DFT results

crystal	system	method	remark	length of the longest Ir-C bond within the adsorbed species [angstrom]	max. C-C bond length (adsorbate) [angstrom]
Ir(MeCp)(cod) adsorbed on Ir(111) precovered with 3.7 NH per nm²	1.61 nm² cell, cod: 1,5-cyclooctadiene	rev-vdW-DF2	the layer has a lower arrangement that the search missed; the search may have missed a lower arrangement of the layer	2.29	1.54